compound & method & remark & calculated gap with tail states [eV] \\
\hline
amorphous silicon yttrium tantalum oxide (Y/(Si+Y+Ta) = 0.34, Ta/(Si+Y+Ta) = 0.21) & HSE06 hybrid DFT & a learned potential made the glass & 5.25 \\